First-principles data

- Li3CuTiSe4 (space group P-42m), temperature: 600, doping: 21: a relaxation time of 10 fs in r²SCAN with spin-orbit coupling peak power factor with electrons at 600 K for 10 fs 18.9 μW/(cm K²), peak power factor with holes at 600 K for 10 fs 23.6 μW/(cm K²)
- SrAlSnH (space group P3m1), temperature: 600, doping: 20: a relaxation time of 10 fs in r²SCAN with spin-orbit coupling peak power factor with electrons at 600 K for 10 fs 49.6 μW/(cm K²), peak power factor with holes at 600 K for 10 fs 12.8 μW/(cm K²)
- BaBe2P2 (space group I4/mmm), temperature: 600, doping: 20: a relaxation time of 10 fs in r²SCAN with spin-orbit coupling peak power factor with electrons at 600 K for 10 fs 18.0 μW/(cm K²), peak power factor with holes at 600 K for 10 fs 36.1 μW/(cm K²)
- ordered ScSBr0.5Cl0.5 (space group Pmm2): a relaxation time of 10 fs in r²SCAN with spin-orbit coupling peak power factor with electrons at 600 K for 10 fs 54.5 μW/(cm K²), peak power factor with holes at 600 K for 10 fs 15.2 μW/(cm K²)
- Sr2IrH5 (space group I4mm), temperature: 600, doping: 20: a relaxation time of 10 fs in r²SCAN with spin-orbit coupling peak power factor with electrons at 600 K for 10 fs 33.1 μW/(cm K²), peak power factor with holes at 600 K for 10 fs 24.2 μW/(cm K²)
- UO2Br2 (space group I4/mmm), temperature: 600, doping: 20: a relaxation time of 10 fs in r²SCAN with spin-orbit coupling peak power factor with electrons at 600 K for 10 fs 8.5 μW/(cm K²), peak power factor with holes at 600 K for 10 fs 11.0 μW/(cm K²)
- Tl3NbTe4 (space group I-43m), temperature: 600, doping: 21: a relaxation time of 10 fs in r²SCAN with spin-orbit coupling peak power factor with electrons at 600 K for 10 fs 52.0 μW/(cm K²), peak power factor with holes at 600 K for 10 fs 57.1 μW/(cm K²)
- CsPbSb (space group Cmc21), temperature: 600, doping: 20: a relaxation time of 10 fs in r²SCAN with spin-orbit coupling peak power factor with electrons at 600 K for 10 fs 20.4 μW/(cm K²), peak power factor with holes at 600 K for 10 fs 14.4 μW/(cm K²)
- ThMgH6 (space group R-3m), temperature: 600, doping: 21: a relaxation time of 10 fs in r²SCAN with spin-orbit coupling peak power factor with electrons at 600 K for 10 fs 60.4 μW/(cm K²), peak power factor with holes at 600 K for 10 fs 87.8 μW/(cm K²)
- Rb3Au3P2 (space group R-3m), temperature: 600, doping: 19: a relaxation time of 10 fs in PBEsol peak power factor with electrons at 600 K for 10 fs 41.5 μW/(cm K²), peak power factor with holes at 600 K for 10 fs 31.1 μW/(cm K²)